When rhombohedral MgCr₄S₈ [R3m, #160] (uniaxial strain ∥ [11-20]: +4.5%, transverse dimensions constant) is calculated with LDA, the density of states within about 0.4 eV of the Fermi level is 0.422 states/eV per atom, the spin polarisation near the Fermi level is 87.96 % and the largest spin moment on one atom is 3.131 μB.